First-principles data

Calculations on W(110)-(2×1)-O (0.5 ML, threefold hollow sites) after adsorption of 3.5 Cl atoms/nm² (A = 1.13 nm² per surface cell) with r2SCAN+rVV10 (remark: from a provisional projection) yield a mean ICOHP before surface modification of the W–O and W–W backbonds that stay unbroken (surface W that binds 1 of the added Cl atoms) of -2.70 eV and an avg. ICOHP of intact W–O/W–W back bonds, after modification, surface W with 1 added Cl of -2.61 eV.